First-principles data

CaRhIrSn2 (100) (space group #129), 4.4 Å film | LDA (remark: doubtful) | density of states within about 0.2 eV of the Fermi energy 0.682 states/eV per atom
Ti2MnSe6 (space group C2/m) | r2SCAN+rVV10 | heat of formation -1.1 eV/atom
InAlSe3, 2D sheet | LDA (remark: doubtful) | electron affinity (EA) 5.4 eV
CdHg4S2Te3 (space group Cm) | PBEsol | V/N 31 Å3/atom
CaCu3Si2Ge2O12 (space group C2/m) | HSE06 | average distance from Ge to its 6 nearest neighbors 1.888 Å | average distance from Si to its 6 nearest neighbors 1.811 Å
Au2In3 (space group P63/mmc), (0001) surface, 19.9 Å film | vdW-DF (remark: doubtful) | density of states within about 0.2 eV of the Fermi energy 0.466 states/eV per atom
Nb5Ge (space group #65), neutral Nb-site vacancy (VNb) (site 2 of 3), 24-atom cell | HSE06 | density of states within about 0.4 eV of the Fermi energy 0.705 states/eV per atom
MnCo4Pd (space group P2/m) | PBEsol | longitudinal acoustic velocity (polycrystalline average) 5.750 km s⁻¹ | isotropic aggregate VS 3.092 km s⁻¹ | Debye temperature (elastic) 454.3 K